First-principles data

formula & space group & functional & result \\
\hline
Ba2BiAlSe5 & Cmc21 & r²SCAN+rVV10 & conduction-band density-of-states effective mass 1.2 m_e; effective density of states in the conduction band at 300 K 3.4e+19 cm^-3; CB1–CB2 separation 0.00 eV; hole mass 1.2 m_e; m$_{dh}$* 1.9 m_e; VB effective density of states at 300 K 6.5e+19 cm^-3 \\
Ca2 O6 Pt1 Rh1 & C2/m & r²SCAN & conduction-band density-of-states effective mass 14 m_e; effective density of states in the conduction band at 300 K 1.3e+21 cm^-3; energy of the next same-spin conduction band above the lowest conduction band 1.31 eV; hole mass 4.5 m_e; m$_{dh}$* 4.9 m_e; VB effective density of states at 300 K 2.7e+20 cm^-3 \\
Np1 Rb3 S6 Sr2 & C2/m & r²SCAN+rVV10 & conduction-band density-of-states effective mass 5.1 m_e; effective density of states in the conduction band at 300 K 2.9e+20 cm^-3; energy of the next same-spin conduction band above the lowest conduction band 0.00 eV; hole mass 7.8 m_e; m$_{dh}$* 7.5 m_e; VB effective density of states at 300 K 5.2e+20 cm^-3 \\
Br4 In2 V1 & Pbam & r²SCAN+U+rVV10 & conduction-band density-of-states effective mass 0.40 m_e; effective density of states in the conduction band at 300 K 6.3e+18 cm^-3; energy of the next same-spin conduction band above the lowest conduction band 0.15 eV; energy of the opposite-spin conduction band minimum above the CBM 0.07 eV; hole mass 0.75 m_e; m$_{dh}$* 0.43 m_e \\
Ga2 Ni1 O4 & Cm & r²SCAN+U & conduction-band density-of-states effective mass 0.29 m_e; effective density of states in the conduction band at 300 K 3.8e+18 cm^-3; energy of the next same-spin conduction band above the lowest conduction band 0.63 eV; m$_{dh}$* 12 m_e; VB effective density of states at 300 K 1.1e+21 cm^-3; separation of the two highest valence bands in the VBM spin channel 0.13 eV \\
H6 Ni1 Ra1 & R$\bar{3}$m & r²SCAN & conduction-band density-of-states effective mass 1.3 m_e; effective density of states in the conduction band at 300 K 3.9e+19 cm^-3; CB1–CB2 separation 3.01 eV; hole mass 1.3 m_e; m$_{dh}$* 1.5 m_e; VB effective density of states at 300 K 4.6e+19 cm^-3 \\
KTl(HF2)2 & I422 & r²SCAN & conduction-band density-of-states effective mass 1.5 m_e; effective density of states in the conduction band at 300 K 4.7e+19 cm^-3; CB1–CB2 separation 1.63 eV; hole mass 1.0 m_e; m$_{dh}$* 1.1 m_e; VB effective density of states at 300 K 2.8e+19 cm^-3 \\
Li1 Na3 Pa2 Te6 & C2/m & r²SCAN+rVV10 & conduction-band density-of-states effective mass 13 m_e; effective density of states in the conduction band at 300 K 1.2e+21 cm^-3; energy of the next same-spin conduction band above the lowest conduction band 0.00 eV; m$_{dh}$* 30 m_e; VB effective density of states at 300 K 4.2e+21 cm^-3; separation of the two highest valence bands in the VBM spin channel 1.05 eV \\
Eu1 Ge2 Na4 S6 & C2 & r²SCAN & conduction-band density-of-states effective mass 1.5 m_e; effective density of states in the conduction band at 300 K 4.6e+19 cm^-3; energy of the next same-spin conduction band above the lowest conduction band 0.04 eV; energy of the opposite-spin conduction band minimum above the CBM 0.00 eV; m$_{dh}$* 33 m_e; VB effective density of states at 300 K 4.8e+21 cm^-3 \\
I1 Pr3 S8 Si2 & C2/c & r²SCAN & conduction-band density-of-states effective mass 2.5 m_e; effective density of states in the conduction band at 300 K 9.9e+19 cm^-3; CB1–CB2 separation 0.00 eV; hole mass 1.4 m_e; m$_{dh}$* 1.7 m_e; VB effective density of states at 300 K 5.5e+19 cm^-3 \\
Ca1 Cl6 Sr1 Tl2 & R3 & r²SCAN+rVV10 & conduction-band density-of-states effective mass 2.1 m_e; effective density of states in the conduction band at 300 K 7.4e+19 cm^-3; CB1–CB2 separation 0.06 eV; hole mass 4.6 m_e; m$_{dh}$* 6.0 m_e; VB effective density of states at 300 K 3.7e+20 cm^-3 \\
Am1 C1 K1 O5 & P6$_3$/mmc & r²SCAN & conduction-band density-of-states effective mass 19 m_e; effective density of states in the conduction band at 300 K 2.1e+21 cm^-3; energy of the next same-spin conduction band above the lowest conduction band 0.01 eV; hole mass 1.8 m_e; m$_{dh}$* 3.0 m_e; VB effective density of states at 300 K 1.3e+20 cm^-3 \\
Ba1 Mg1 Sr1 Te3 & Pnma & r²SCAN+rVV10 & conduction-band density-of-states effective mass 0.43 m_e; effective density of states in the conduction band at 300 K 7.1e+18 cm^-3; CB1–CB2 separation 0.14 eV; hole mass 1.0 m_e; m$_{dh}$* 1.1 m_e; VB effective density of states at 300 K 2.9e+19 cm^-3 \\
C$_{12}$H$_{10}$N$_2$S$_2$Sn & P$\bar{1}$ & r²SCAN+rVV10 & conduction-band density-of-states effective mass 5.3 m_e; effective density of states in the conduction band at 300 K 3.1e+20 cm^-3; CB1–CB2 separation 0.20 eV; hole mass 7.5 m_e; m$_{dh}$* 7.1 m_e; VB effective density of states at 300 K 4.8e+20 cm^-3 \\
Na2CeVO4 & P2/m & r²SCAN+U & conduction-band density-of-states effective mass 18 m_e; effective density of states in the conduction band at 300 K 1.9e+21 cm^-3; energy of the next same-spin conduction band above the lowest conduction band 0.03 eV; hole mass 12 m_e; m$_{dh}$* 9.6 m_e; VB effective density of states at 300 K 7.4e+20 cm^-3 \\
Ac1 O3 Tl1 & P2$_1$/m & r²SCAN & conduction-band density-of-states effective mass 0.43 m_e; effective density of states in the conduction band at 300 K 7e+18 cm^-3; CB1–CB2 separation 1.68 eV; hole mass 2.9 m_e; m$_{dh}$* 6.4 m_e; VB effective density of states at 300 K 4e+20 cm^-3 \\
Au1 Se2 V1 & P6$_3$/mmc & r²SCAN & conduction-band density-of-states effective mass 2.6 m_e; effective density of states in the conduction band at 300 K 1e+20 cm^-3; energy of the next same-spin conduction band above the lowest conduction band 0.00 eV; hole mass 3.6 m_e; m$_{dh}$* 5.0 m_e; VB effective density of states at 300 K 2.8e+20 cm^-3 \\
Ag1 Cl6 W1 & P$\bar{1}$ & r²SCAN+U+rVV10 & conduction-band density-of-states effective mass 0.67 m_e; effective density of states in the conduction band at 300 K 1.4e+19 cm^-3; energy of the next same-spin conduction band above the lowest conduction band 0.37 eV; energy of the opposite-spin conduction band minimum above the CBM 0.73 eV; hole mass 1.5 m_e; m$_{dh}$* 1.1 m_e \\
Y2SiO5 & P21/c & r²SCAN & conduction-band density-of-states effective mass 1.5 m_e; effective density of states in the conduction band at 300 K 4.7e+19 cm^-3; CB1–CB2 separation 0.27 eV; hole mass 3.6 m_e; m$_{dh}$* 7.2 m_e; VB effective density of states at 300 K 4.8e+20 cm^-3 \\
K3 O4 Ta1 & I$\bar{4}$2m & r²SCAN & conduction-band density-of-states effective mass 0.60 m_e; effective density of states in the conduction band at 300 K 1.2e+19 cm^-3; CB1–CB2 separation 2.28 eV; hole mass 11 m_e; m$_{dh}$* 12 m_e; VB effective density of states at 300 K 1e+21 cm^-3 \\
Bi1 I6 K1 Mg1 & P312 & r²SCAN+rVV10 & conduction-band density-of-states effective mass 1.8 m_e; effective density of states in the conduction band at 300 K 6.2e+19 cm^-3; CB1–CB2 separation 0.20 eV; hole mass 4.1 m_e; m$_{dh}$* 8.9 m_e; VB effective density of states at 300 K 6.6e+20 cm^-3 \\
S1 Te4 Zn5 & Imm2 & r²SCAN+rVV10 & conduction-band density-of-states effective mass 0.15 m_e; effective density of states in the conduction band at 300 K 1.4e+18 cm^-3; CB1–CB2 separation 1.05 eV; hole mass 0.37 m_e; m$_{dh}$* 0.91 m_e; VB effective density of states at 300 K 2.2e+19 cm^-3 \\
B1 H2 Mn1 O6 P1 & P3$_2$21 & r²SCAN+U & conduction-band density-of-states effective mass 0.35 m_e; effective density of states in the conduction band at 300 K 5.3e+18 cm^-3; energy of the next same-spin conduction band above the lowest conduction band 0.50 eV; energy of the opposite-spin conduction band minimum above the CBM 0.10 eV; hole mass 39 m_e; m$_{dh}$* 11 m_e \\
In1 Te3 V1 & P2$_1$/m & r²SCAN+rVV10 & conduction-band density-of-states effective mass 0.51 m_e; effective density of states in the conduction band at 300 K 9.1e+18 cm^-3; energy of the next same-spin conduction band above the lowest conduction band 0.03 eV; hole mass 1.6 m_e; m$_{dh}$* 1.7 m_e; VB effective density of states at 300 K 5.4e+19 cm^-3 \\
Ge1 O4 Sn1 & Cmmm & r²SCAN & conduction-band density-of-states effective mass 0.23 m_e; effective density of states in the conduction band at 300 K 2.7e+18 cm^-3; CB1–CB2 separation 4.60 eV; hole mass 1.5 m_e; m$_{dh}$* 1.5 m_e; VB effective density of states at 300 K 4.4e+19 cm^-3 \\
Na2CuRhCl6 & R3 & r²SCAN & conduction-band density-of-states effective mass 3.4 m_e; effective density of states in the conduction band at 300 K 1.6e+20 cm^-3; CB1–CB2 separation 0.81 eV; hole mass 1.9 m_e; m$_{dh}$* 6.3 m_e; VB effective density of states at 300 K 4e+20 cm^-3 \\
Ca7 Ge1 N6 & Pbcn & r²SCAN & conduction-band density-of-states effective mass 0.37 m_e; effective density of states in the conduction band at 300 K 5.6e+18 cm^-3; CB1–CB2 separation 0.65 eV; hole mass 3.8 m_e; m$_{dh}$* 5.5 m_e; VB effective density of states at 300 K 3.3e+20 cm^-3 \\
K1 Mn4 O12 P3 & Pnma & r²SCAN+U & conduction-band density-of-states effective mass 0.52 m_e; effective density of states in the conduction band at 300 K 9.5e+18 cm^-3; energy of the next same-spin conduction band above the lowest conduction band 0.38 eV; hole mass 4.2 m_e; m$_{dh}$* 3.7 m_e; VB effective density of states at 300 K 1.8e+20 cm^-3 \\
Mn5 O18 Te3 Zn4 & C2/c & r²SCAN+U & conduction-band density-of-states effective mass 0.33 m_e; effective density of states in the conduction band at 300 K 4.7e+18 cm^-3; energy of the next same-spin conduction band above the lowest conduction band 1.54 eV; m$_{dh}$* 17 m_e; VB effective density of states at 300 K 1.7e+21 cm^-3; separation of the two highest valence bands in the VBM spin channel 0.05 eV \\
Bi2 Po2 S1 & R$\bar{3}$m & r²SCAN+rVV10 & conduction-band density-of-states effective mass 0.053 m_e; effective density of states in the conduction band at 300 K 3e+17 cm^-3; CB1–CB2 separation 0.98 eV; hole mass 0.14 m_e; m$_{dh}$* 0.13 m_e; VB effective density of states at 300 K 1.2e+18 cm^-3 \\
Li8 Np1 O6 & R$\bar{3}$ & r²SCAN & conduction-band density-of-states effective mass 20 m_e; effective density of states in the conduction band at 300 K 2.3e+21 cm^-3; energy of the next same-spin conduction band above the lowest conduction band 0.14 eV; energy of the opposite-spin conduction band minimum above the CBM 0.21 eV; hole mass 38 m_e; m$_{dh}$* 21 m_e \\
F9 Ga2 In3 & R$\bar{3}$c & r²SCAN & conduction-band density-of-states effective mass 0.86 m_e; effective density of states in the conduction band at 300 K 2e+19 cm^-3; CB1–CB2 separation 0.30 eV; hole mass 5.6 m_e; m$_{dh}$* 9.2 m_e; VB effective density of states at 300 K 7.1e+20 cm^-3 \\